In the lab, SrPd2Sb2 (P4/nmm) shows a band gap of 0 eV (CaBe2Ge2 type, a metal, no gap). When SrPd2Sb2 (P4/nmm) is calculated with r2SCAN+SOC, the theoretical band gap is 0.00 eV. When a Pb(Ga) center in GaIn3Sb4 (I-42m) (1/4 substitution) is calculated with DFT-HSE06, the theoretical energy of the lowest unoccupied state relative to the highest occupied state is 0.000 eV. We ran DFT-r2SCAN on Au2Pd5Sb (C2/m) and found that its cell parameter a is 5.840 angstrom, its lattice parameter b is 5.840 angstrom and its lattice constant c is 8.122 angstrom. We ran MN15-L on a Se(P) center in Nb5B2P (I4/mcm) (Se doping level: 25%) and found that its mean density of states in a window of roughly ±0.4 eV centred on E_F is 0.299 states/eV per atom. When a sheet of Mo3S2SeTe3 (Cm) (2 layers) is calculated with mTASK (remark: doubtful), the E_vac − E_CBM is 4.51 eV. When a (010) slab of IrNb2HfO8 (Cmmm) (thickness t = 10.2 Å) is calculated with PBEsol+DMFT (remark: doubtful: the run may have ended in a false, metastable or unconverged electronic or spin state), the m*/m_band is 1.001. We ran r2SCAN+SOC on WMoGe2Si2 (P4/mmm) and found that its mean density of states in a window of roughly ±0.2 eV centred on E_F is 0.099 states/eV per atom. We ran DFT-HSE06 on a S(Te) center (next to 3 Cu and 1 Sn) in SnCu2Te3 (Cm) (1/15 substitution) and found that its mean density of states in a window of roughly ±0.4 eV centred on E_F is 0.041 states/eV per atom.